First-principles data

| formula | space group | functional | remark | energy of mixing from InGa2Al3P6 and InGa2Al3As6 in the Cm structure [meV/atom] |
|---|---|---|---|---|
| InGa2Al3As2P4 | P1 | r2SCAN meta-GGA | doubtful: it includes the strain energy of another functional's geometry | 5.174 |